PBEsol predicts that the (110) surface of TaRu2In (P4/mmm) (4.5 Å film) has a work function of 4.6 eV. r2SCAN gives the (110) surface of La5PtZn4 (P4/mmm) (5.2 Å film) a work function of 2.7 eV. LDA+U predicts that a (0001)-oriented surface of plutonium chloride (PuCl$_{3}$) (P6$_{3}$/m) (t$_{film}$ = 8.3 Å) (remark: doubtful) has a work function of 6.1 eV. HSE06 predicts that a (1 0 1)-oriented surface of intermetallic TiNb$_{2}$Mo$_{3}$ (P4/mmm) (t$_{film}$ = 12.0 Å) has a work function of 3.6 eV. r2SCAN predicts that a (1 0 0)-oriented surface of intermetallic Ba$_{2}$SrAg (Pnma) (t$_{film}$ = 8.5 Å) has a work function of 2.2 eV. r²SCAN+rVV10 gives a (1 0 0)-oriented surface of intermetallic MnNiCu$_{2}$ (I$\bar{4}$m2) (t$_{film}$ = 5.4 Å) a work function of 4.5 eV. MS-B86bl gives the (10-10) surface of Zr6Al2P (P-62m) (19.5 Å film) a work function of 3.6 eV. LDA predicts that a (10$\bar{1}$1)-oriented surface of intermetallic Pt$_{3}$Zn$_{2}$ (R$\bar{3}$m) (t$_{film}$ = 9.7 Å) has a work function of 5.0 eV. r2SCAN gives a (11$\bar{2}$0)-oriented surface of lanthanum gold arsenide (LaAuAs) (P3m1) (t$_{film}$ = 4.4 Å) a work function of 4.1 eV. HISS predicts that a (1 0 0)-oriented surface of intermetallic Ti$_{5}$In$_{2}$Sn (I4/mmm) (t$_{film}$ = 6.2 Å) has a work function of 4.3 eV. r2SCAN gives a (0 0 1)-oriented surface of hafnium tantalum germanide (Hf$_{2}$TaGe$_{6}$) (C222) (t$_{film}$ = 20.7 Å) a work function of 3.9 eV. PBEsol gives a (1 0 1)-oriented surface of intermetallic Nb$_{5}$WMo$_{4}$ (P4/mmm) (t$_{film}$ = 12.5 Å) a work function of 3.7 eV. LDA gives a (1 0 1)-oriented surface of intermetallic Fe$_{2}$IrAl$_{3}$ (P4/mmm) (t$_{film}$ = 11.0 Å) a work function of 4.0 eV. optB88-vdW gives a (110)-oriented slab of intermetallic BaGa$_{2}$Al$_{4}$ (film thickness ~9 Å, plane indexed on the ordered lattice, Ge replacing the outermost Ga atoms) a work function of 4.1 eV. PBEsol gives a two-dimensional crystal of NiNb$_{2}$S$_{4}$Se$_{2}$ (C2/m) (2-layer-thick film) a work function of 5.4 eV. rMS-RPBEl predicts that the (10-11) surface of Pd2NiSn4 (R-3m) (14.4 Å film) has a work function of 4.2 eV. HSE06 predicts that a (1 1 0)-oriented surface of zirconium tungsten molybdenum nitride (ZrW$_{2}$MoN$_{2}$) (P4mm) (t$_{film}$ = 4.3 Å) has a work function of 3.9 eV. PBEsol predicts that a (1 0 1)-oriented surface of intermetallic VPt$_{4}$ (I4/m) (t$_{film}$ = 9.8 Å) has a work function of 5.2 eV. PBEsol gives a (0 1 0)-oriented surface of iron silicide (Fe$_{3}$Si$_{4}$) (C2/m) (t$_{film}$ = 3.6 Å) a work function of 4.7 eV. HSE06 gives a (10$\bar{1}$0)-oriented surface of potassium yttrium telluride (KYTe$_{2}$) (R$\bar{3}$m) (t$_{film}$ = 12.8 Å) (remark: doubtful) a work function of 4.3 eV. HSE06 gives the (11-20) surface of BaGa (P63/mmc) (8.4 Å film) a work function of 2.8 eV. r2SCAN gives a (1 1 1)-oriented surface of intermetallic Ca$_{2}$Rh (Fm$\bar{3}$m) (t$_{film}$ = 3.9 Å) a work function of 2.7 eV. HSE06+D3(BJ) gives a sheet of PtPdTe3S (P3m1) (1 layer) (remark: doubtful) a work function of 4.2 eV. HSE06 gives a (1 0 0)-oriented surface of intermetallic TaW$_{6}$ (I4/mmm) (t$_{film}$ = 4.8 Å) a work function of 4.1 eV.